First-principles data

1. Sc2Zr3C4 [C2/m]: r²SCAN+SOC density of states N(E) averaged over approximately E_F ± 0.2 eV 0.382 states/eV per atom